1. ordered Hf0.5Zr0.5O2 (space group Pc), interstitial H complexed with an O vacancy, polar orthorhombic phase, Hf and Zr in alternate (001) planes, charge -1, at a 4-fold site of O, C1 symmetry, atom: the defect's H, with 1 Hf, 2 Zr and 3 O as neighbours: DFT-r2SCAN Einstein frequency along the stiffest axis (all other atoms fixed) 1589 cm⁻¹, ν̃_E (intermediate-stiffness axis, all other atoms fixed) 1111 cm⁻¹, lowest principal Einstein frequency of the atom with the rest of the lattice held fixed 559 cm⁻¹
2. amorphous InGaZnO4 of low density (5.24 g/cm³), O atom (bonded to 3 Ga; 3.76 Å from the defect) at an O vacancy holding one H (charge +1; as H on metal; the missing O was bonded to 1 Ga and 2 Zn; nearest metals Ga at 1.6 Å, Zn at 2.0 Å, Zn at 2.1 Å, Zn at 3.4 Å and Ga at 3.6 Å): DFT-r2SCAN (remark: such values missed their lab check; a learned potential made the glass) nuclear quadrupole coupling constant C_Q of ¹⁷O 4.28 MHz, electric field gradient asymmetry parameter 0.72